Calculated properties

| compound | space group | functional | result | measured |
|---|---|---|---|---|
| HfTaVSi6 | P2 | r2SCAN | lattice constant a 4.731 Å; unit-cell edge length b 6.552 Å; unit-cell edge length c 4.776 Å | - |
| tetragonal TaNb14Rh | P4/mmm | r2SCAN | lattice constant a 6.562 Å; unit-cell edge length c 6.553 Å | - |
| CdHg3ZnTe5 | C2 | r2SCAN | lattice constant a 6.460 Å; unit-cell edge length b 32.54 Å; unit-cell edge length c 4.566 Å | - |
| SnS2 | P42/nmc | r2SCAN+D3(BJ) | lattice constant a 3.758 Å; unit-cell edge length c 11.00 Å; ρ_calc 3.909 g/cm3; average distance from each atom to its closest neighbor 2.414 Å; S–neighbour distance averaged over the 2 closest atoms 2.414 Å | SnS2 (P-3m1): density = 4.5 g/cm³ (288 to 298 K) |